amorphous ternary oxide containing gallium and zinc in a mole ratio of 2 to 1, Zn atom (bonded to 4 O; 2.59 Å from the defect) at interstitial H (charge -1; as a hydroxyl; nearest metals Ga at 2.4 Å, Zn at 2.5 Å, Zn at 2.6 Å, Zn at 2.6 Å and Ga at 2.7 Å) by HSE06 on r2SCAN geometries (remark: such values missed their lab check; a learned potential made the glass; metals trap two of the electrons; includes a lasting rearrangement of the glass) -> C_Q (e²qQ/h) of ⁶⁷Zn -16.3 MHz
Al2O3 on Al0.25Ga0.75N(0001), added F atom (bonded to 1 Al at 1.91 Å; 1.4 Å into the Al0.25Ga0.75N from the interface at the Ga face (0001) of Al0.25Ga0.75N) at an N vacancy with added F (charge +2; 1.4 Å into the Al0.25Ga0.75N from the interface at the Ga face (0001) of Al0.25Ga0.75N) in a stack by r2SCAN ΔSCF on HSE06 geometries (remark: atoms' shifts narrowly missed their lab check; one small model of the interface; the glass has partly ordered) -> F 1s core-level energy below the Al$_{0.25}$Ga$_{0.75}$N valence band maximum, with one-point calibration to experiment 686.05 eV
reaction of the SiGe model cluster SiH$_{2}$(OH)-GeH$_{3}$ with OH⁻ and N(CH$_{3}$)$_{4}$⁺ in water that breaks the Si–Ge bond, 3 additional explicit water molecules, 1 M preassociated etchant, associative pathway by PBE0-D3(BJ)/SMD//B3LYP-D4 (remark: this method missed its lab check) -> Gibbs energy ΔG of the post-reactive complex relative to the reactants at infinite separation (25 °C) -86.2 kJ mol⁻¹
tetragonal P4mm KNbO$_{3}$(001) ferroelectric capacitor with Rh(001) electrodes under short-circuit boundary conditions, NbO$_{2}$-bottom, KO-top film 16 cation planes thick, fcc Rh electrodes in-plane matched to the film, abrupt single-domain, P toward the top electrode after spontaneous reversal from the opposite direction, plane numbering increasing along P by r2SCAN+rVV10 (remark: not checked against measurements) -> average atoms-in-molecules (AIM) charge per cation in cation layer 13 2.84 e, average atoms-in-molecules (AIM) charge per cation in cation layer 14 0.83 e, average atoms-in-molecules (AIM) charge per cation in cation layer 15 2.81 e, average atoms-in-molecules (AIM) charge per cation in cation layer 16 0.78 e
bare monoclinic ZrO2(-111), etch step *Zr + *OH + HBr(g) → *Zr-Br + H2O(g) (HBr turning OH into H2O; once the site has reacted with 1 HBr), 1.33 nm² cell by ωB97M-V//r2SCAN+rVV10 (remark: not checked against measurements; a higher saddle may lie on the way) -> overall barrier including desorption (largest rise from any state to a later one) 0.47 eV
Zr-O cleavage by aqueous HO$_{2}$⁻ (O-O bond preserved) in a Zr(OH)$_{3}$-OZr(OH)$_{3}$ cluster representing ZrO$_{2}$, explicit solvation by 3 further H2O, 1 mol dm⁻³ etchant, mechanism in which the metal first coordinates the new ligand by ωB97M-V/C-PCM//B3LYP-D4 (remark: this method missed its lab check; the metal has fewer neighbors than in many solids, so may react far more easily than its film; the metal may hold too few waters; ωB97M-V's barriers on metals are below measured ones; forms with a further bridge, which can be much lower, were left out) -> effective activation Gibbs energy at 25 °C (maximum rise above the lowest preceding minimum, reactants included) 43.4 kJ mol⁻¹, log10 of the Eyring rate constant per bond (s⁻¹) at 25 °C and 1 M etchant 5.2
H loss from adsorbed CH$_{2}$CHCH$_{2}$ to give CH$_{2}$CHCH* and H* on the Al/Rh termination of RhAl(110) after preadsorption of 4.0 Al(CH$_{3}$)/nm², slab area 1.01 × 10⁻¹⁴ cm² per cell by r2SCAN+rVV10//rev-vdW-DF2 (remark: the same calculation in rev-vdW-DF2 missed its lab check on clean surfaces' barriers) -> energy barrier for the surface reaction from the adsorbed initial state 1.15 eV, reverse reaction barrier with respect to separately adsorbed products 0.62 eV, E$_{TS}$(covered) − E$_{TS}$(clean), both relative to the gas phase 0.30 eV
zincblende ZnTe, Be-for-Zn substitution (Be$_{Zn}$), under the most favourable growth conditions for the dopant, Δμ_Be = -0.92 eV and Δμ_Zn = -1.07 eV relative to the elemental phases by r2SCAN+rVV10 with HSE06 band edges (remark: not checked against measurements) -> formation energy in the 0 charge state with the Fermi level at the valence band maximum 0.11 eV, defect formation energy with E$_{F}$ halfway between the VBM and CBM 0.11 eV
amorphous indium gallium zinc oxide with an atomic ratio of In:Ga:Zn = 1:4:1, O atom (bonded to 2 Ga and 1 Zn; 3.44 Å from the defect) at interstitial H (charge -1; as a hydroxyl; nearest metals Ga at 2.4 Å, Zn at 2.4 Å, Ga at 2.5 Å, Ga at 2.5 Å and In at 2.8 Å) by r²SCAN (remark: not checked against measurements; a learned potential made the glass; metals trap two of the electrons, and in HSE06 such forms are almost never as stable as charge +1; without the cell's charged background, about 0.2 eV higher per unit of positive charge; with the core hole its sign may differ) -> O 1s BE shift (initial state only) vs. mean O BE of the defect-free film 0.11 eV, initial-state ΔBE(O 1s) vs. the same atom without the defect -0.08 eV
Si vacancy near the interface of HfO$_{2}$/SiO$_{2}$ on Si$_{0.75}$Ge$_{0.25}$(001) strained in-plane to Si, 1.6 Å into the Si0.75Ge0.25 from interface 4, the lower (001) face of Si0.75Ge0.25 against SiO2, at a site bonded to 4 Si, Fermi level at the VBM of Si0.75Ge0.25, against Si by r²SCAN (remark: one site in one model; includes a wider rearrangement of the stack; not checked against measurements) -> formation energy for a defect charge of -1 2.63 eV, formation energy for a defect charge of -2 3.33 eV
AlN (P63mc), P on N's site at the threading edge (a-type) dislocation, Burgers vector 1/3⟨11-20⟩, line along [0001], glide plane (1-100), core structure: 4 ring, one defect per 10.0 Å of line by r²SCAN (remark: this method missed its lab check in Si; the clean core has a lower form, which was corrected for; the core shifts or is rebuilt, so it depends on the defects' spacing) -> binding energy to the dislocation in charge state 0 (positive = attractive) 3.90 eV, binding energy to the dislocation in charge state +1 (positive = attractive) 4.19 eV
pseudomorphic Si$_{0.5}$Ge$_{0.5}$ layer on the Si(001) substrate, Si atom (bonded to 2 Si at 2.36 Å and 1 Ge at 2.47 Å; 2.1 Å from the defect's centre; 0.7 Å into the Si from the interface) at a Ge vacancy (charge -1; spin moment 1 μB; 0.7 Å into the Si0.5Ge0.5 from the interface) in a stack by HSE06 ΔSCF (remark: atoms' shifts narrowly missed their lab check; one small model of the interface; the mean of any spin-split line; includes a wider rearrangement of the stack; atoms move off their sites; the frozen core made Si's shifts 12% too large in test molecules) -> ΔE$_{B}$(Si 2p) relative to the same atom in the defect-free system -0.91 eV